Calculated properties

[SevenNet-0 (machine-learned potential)] TiSb3P (space group Pm): Hill-averaged shear modulus GH = 13.32 GPa, Hill-averaged Young's modulus = 37.33 GPa, highest Gamma-point phonon wavenumber of the calculated cell = 316.7 1/cm, Voigt-Reuss-Hill Poisson ratio ν_VRH = 0.402, vL (polycrystal) = 3.599 km s⁻¹, polycrystalline shear wave velocity = 1.459 km s⁻¹
[PET-OMat-S (machine-learned potential)] Pt3Ni4 (space group R-3m): Hill-averaged shear modulus GH = 66.51 GPa, Hill-averaged Young's modulus = 181.0 GPa, C11 = 363.3 GPa, C12 = 172.5 GPa, C13 = 141.2 GPa, C33 = 317.9 GPa
[vdW-DF3-opt2] Ca2TeCl2 (space group P-3m1): Hill-averaged shear modulus GH = 16.61 GPa, Hill-averaged Young's modulus = 43.65 GPa, C11 = 63.16 GPa, C12 = 29.23 GPa, C13 = 35.02 GPa
[PET-OMat-S (machine-learned potential)] TaCo6Si6 (space group P6/mmm): Hill-averaged shear modulus GH = 130.9 GPa, Hill-averaged Young's modulus = 325.4 GPa, C11 = 363.2 GPa, C12 = 100.2 GPa, C13 = 126.8 GPa, C33 = 493.6 GPa
[HSE06 hybrid DFT] Al2SnTe (space group I-42d): Hill-averaged shear modulus GH = 26.43 GPa, Hill-averaged Young's modulus = 66.71 GPa, C11 = 70.59 GPa, C12 = 36.08 GPa, C13 = 33.55 GPa, C33 = 72.84 GPa
[GGA-PBEsol] Rb2KTa3O9 (space group P3m1): Hill-averaged shear modulus GH = 56.19 GPa, Hill-averaged Young's modulus = 150.6 GPa, C11 = 281.0 GPa, C12 = 114.3 GPa, C13 = 84.58 GPa, C33 = 285.7 GPa
[PET-OMAD-S (machine-learned potential)] In6GaAs2Sb5 (space group R3m): Hill-averaged shear modulus GH = 21.22 GPa, Hill-averaged Young's modulus = 55.06 GPa, C11 = 75.99 GPa, C12 = 29.07 GPa, C13 = 28.53 GPa, C33 = 83.06 GPa
[PET-MAD-S 1.6 (machine-learned potential)] Nb5V (space group C2/m): Hill-averaged shear modulus GH = 19.43 GPa, Hill-averaged Young's modulus = 55.38 GPa, Voigt-Reuss-Hill Poisson ratio ν_VRH = 0.425, vL (polycrystal) = 4.275 km s⁻¹, polycrystalline shear wave velocity = 1.543 km s⁻¹, Debye temperature (elastic) = 201.1 K
[SevenNet-l3i5 (machine-learned potential)] IrNiSi4 (space group R-3m): Hill-averaged shear modulus GH = 14.69 GPa, Hill-averaged Young's modulus = 42.59 GPa, C11 = 155.4 GPa, C12 = 113.9 GPa, C13 = 144.4 GPa, C33 = 212.5 GPa
[r2SCAN meta-GGA] Rb2PdBr2ClI (space group Amm2): Hill-averaged shear modulus GH = 6.69 GPa, Hill-averaged Young's modulus = 16.78 GPa, alloy formation enthalpy from the Amm2 parent compounds Rb2PdCl3I and Rb2PdBr3I = 1.587 meV atom⁻¹, Voigt-Reuss-Hill Poisson ratio ν_VRH = 0.254, vL (polycrystal) = 2.336 km s⁻¹, polycrystalline shear wave velocity = 1.341 km s⁻¹
[MEAM (force field)] CrFe3Co4 (space group Fmm2): Hill-averaged shear modulus GH = 73.01 GPa, Hill-averaged Young's modulus = 196.4 GPa, highest Gamma-point phonon wavenumber of the calculated cell = 314.0 1/cm, alloy formation enthalpy from the Pmma parent compounds CrCo and FeCo = -17.62 meV atom⁻¹, Voigt-Reuss-Hill Poisson ratio ν_VRH = 0.345, vL (polycrystal) = 6.116 km s⁻¹
[GGA-PBEsol] TaNb3Ru2 (space group Amm2): Hill-averaged shear modulus GH = 67.75 GPa, Hill-averaged Young's modulus = 185.6 GPa, highest Gamma-point phonon wavenumber of the calculated cell = 251.8 1/cm, alloy formation enthalpy from the I4/mmm parent compounds Ta2Ru and Nb2Ru = -1.724 meV atom⁻¹, Voigt-Reuss-Hill Poisson ratio ν_VRH = 0.370, vL (polycrystal) = 5.386 km s⁻¹
[PET-OMAD-S (machine-learned potential)] WMoPt4 (space group P4/mmm): Hill-averaged shear modulus GH = 108.4 GPa, Hill-averaged Young's modulus = 286.9 GPa, C11 = 442.7 GPa, C12 = 149.1 GPa, C13 = 212.9 GPa, C33 = 406.6 GPa
[r2SCAN meta-GGA] Ba2SrCaS4 (space group Cmmm): Hill-averaged shear modulus GH = 30.17 GPa, Hill-averaged Young's modulus = 75.14 GPa, alloy formation enthalpy from the Cmmm parent compounds Sr3CaS4 and Ba3CaS4 = 38.37 meV atom⁻¹, Voigt-Reuss-Hill Poisson ratio ν_VRH = 0.245, vL (polycrystal) = 4.902 km s⁻¹, polycrystalline shear wave velocity = 2.847 km s⁻¹
[PET-OMat-S+D3(BJ) (machine-learned potential)] Sr2Ca6SiGe3 (space group Pm): Hill-averaged shear modulus GH = 22.77 GPa, Hill-averaged Young's modulus = 56.63 GPa, highest Gamma-point phonon wavenumber of the calculated cell = 258.6 1/cm, alloy formation enthalpy from the Pmc21 parent compounds SrCa3Ge2 and SrCa3Si2 = 0.475 meV atom⁻¹, Voigt-Reuss-Hill Poisson ratio ν_VRH = 0.244, vL (polycrystal) = 4.544 km s⁻¹
[PET-OMAD-S (machine-learned potential)] Ca2Rh6B (space group Fm-3m): Hill-averaged shear modulus GH = 69.46 GPa, Hill-averaged Young's modulus = 183.1 GPa, C11 = 245.5 GPa, C12 = 128.8 GPa, C44 = 78.04 GPa, Voigt-Reuss-Hill Poisson ratio ν_VRH = 0.318
[MACE-MPA-0 (machine-learned potential)] KAlC2O6 (space group R-3): Hill-averaged shear modulus GH = 32.79 GPa, Hill-averaged Young's modulus = 82.60 GPa, C11 = 174.2 GPa, C12 = 31.66 GPa, C13 = 35.11 GPa, C33 = 50.26 GPa
[SevenNet-0 (machine-learned potential)] BaSrPtZn (space group R3m): Hill-averaged shear modulus GH = 3.25 GPa, Hill-averaged Young's modulus = 9.16 GPa, C11 = 30.28 GPa, C12 = 23.00 GPa, C13 = 7.35 GPa, C33 = 23.64 GPa
[SevenNet-l3i5 (machine-learned potential)] Li2Ba2ThS5 (space group C2/m): Hill-averaged shear modulus GH = 18.08 GPa, Hill-averaged Young's modulus = 46.64 GPa, Voigt-Reuss-Hill Poisson ratio ν_VRH = 0.290, vL (polycrystal) = 3.723 km s⁻¹, polycrystalline shear wave velocity = 2.025 km s⁻¹, Debye temperature (elastic) = 228.1 K
[Stillinger-Weber (force field)] CdHgZn3S5 (space group Pm): Hill-averaged shear modulus GH = 31.85 GPa, Hill-averaged Young's modulus = 84.84 GPa, highest Gamma-point phonon wavenumber of the calculated cell = 453.5 1/cm, alloy formation enthalpy from the R3m parent compounds Hg2Zn3S5 and Cd2Zn3S5 = 0.174 meV atom⁻¹, Voigt-Reuss-Hill Poisson ratio ν_VRH = 0.332, vL (polycrystal) = 4.978 km s⁻¹
[r2SCAN meta-GGA] MgTi2O4 (space group Cmcm): Hill-averaged shear modulus GH = 100.1 GPa, Hill-averaged Young's modulus = 258.9 GPa, Voigt-Reuss-Hill Poisson ratio ν_VRH = 0.293, vL (polycrystal) = 8.732 km s⁻¹, polycrystalline shear wave velocity = 4.728 km s⁻¹, Debye temperature (elastic) = 735.4 K
[MACE-MPA-0 (machine-learned potential)] Pb3Sn3SeTe5 (space group P2/m): Hill-averaged shear modulus GH = 20.59 GPa, Hill-averaged Young's modulus = 52.42 GPa, Voigt-Reuss-Hill Poisson ratio ν_VRH = 0.273, vL (polycrystal) = 3.058 km s⁻¹, polycrystalline shear wave velocity = 1.709 km s⁻¹, Debye temperature (elastic) = 176.1 K
[SevenNet-0 (machine-learned potential)] CaMgCo3O8 (space group Cm): Hill-averaged shear modulus GH = 32.68 GPa, Hill-averaged Young's modulus = 88.04 GPa, highest Gamma-point phonon wavenumber of the calculated cell = 567.6 1/cm, alloy formation enthalpy from the C2/m parent compounds Ca2Co3O8 and Mg2Co3O8 = 12.60 meV atom⁻¹, Voigt-Reuss-Hill Poisson ratio ν_VRH = 0.347, vL (polycrystal) = 5.641 km s⁻¹
[PET-OMAD-S (machine-learned potential)] Au6AgIn2 (space group P4_2/mnm): Hill-averaged shear modulus GH = 19.09 GPa, Hill-averaged Young's modulus = 54.48 GPa, C11 = 151.8 GPa, C12 = 109.3 GPa, C13 = 112.7 GPa, C33 = 144.2 GPa